alpha-quartz SiO2 (P3_221), H–vacancy complex (H_i–V_Si), charge -2, spin 1/2, about C1 symmetry, nucleus: H with 1 O at 1.07 Å, part of the defect, 2.52 Å from the atom with the most spin by HSE06 => isotropic component of the ¹H hyperfine tensor 0.21 MHz, ¹H anisotropic hyperfine constant b (A∥ = a + 2b) 4.79 MHz, local spin population from Voronoi analysis 0.002 electrons
monoclinic HfO2, H–N complex (H_i–N_O), charge +1, spin 1/2, on the O site with 3 Hf at a mean 2.08 Å, about C1 symmetry, nucleus: H with 1 N at 1.03 Å and 1 Hf at 2.47 Å, part of the defect, 1.03 Å from the atom with the most spin by DD-PBE0 on HSE06 geometries (remark: this charge is never the stable one) => isotropic component of the ¹H hyperfine tensor -44.6 MHz, ¹H anisotropic hyperfine constant b (A∥ = a + 2b) 24.7 MHz, local spin population from Voronoi analysis 0.041 electrons
wurtzite GaN (P63mc), Fe on Ga's site next to interstitial H, charge 0, spin 2, about Cs symmetry, nucleus: H with 1 N at 1.02 Å and 1 Fe at 1.87 Å, part of the defect, 1.87 Å from the atom with the most spin by PBEsol on HSE06 geometries => isotropic component of the ¹H hyperfine tensor -0.75 MHz, ¹H anisotropic hyperfine constant b (A∥ = a + 2b) 9.09 MHz, local spin population from Voronoi analysis 0.016 electrons
sinoite (Si2N2O), H–N complex (H_i–N_O), charge +1, spin 1/2, about Cs symmetry, nucleus: H with 1 N at 1.03 Å, part of the defect, 1.03 Å from the atom with the most spin by r2SCAN on HSE06 geometries => isotropic component of the ¹H hyperfine tensor -34.1 MHz, ¹H anisotropic hyperfine constant b (A∥ = a + 2b) 17.6 MHz, local spin population from Voronoi analysis 0.020 electrons